First-principles data

Formula	System	Theory	Remark	Log10 of the uptake rate on W(110) over that on Si3N4 (150 °C)	Log10 of the uptake rate on W(110) over that on Si3N4 (250 °C)	Log10 of the uptake rate on W(110) over that on Si3N4 (350 °C)
bare W(110) versus amorphous Si3N4 with 4.3 NH2 and 4.3 NH per nm²	initial uptake of Mo(CO)6 after the inhibitor butyl(dimethylamino)dimethylsilane (100 Pa; a full layer wherever it stays), precursor at 10 Pa	transition-state theory on optB88-vdW//r2SCAN+rVV10 (no better than guessing on published processes)	r2SCAN+rVV10 missed its lab check on sticking probabilities; first steps on ideal surfaces, not a film's selectivity; one patch of a glass that a learned potential made; the slab has a lower form; this approach missed its lab check on selectivity; uptake on W(110) is rough	-10.5	-8.8	-7.7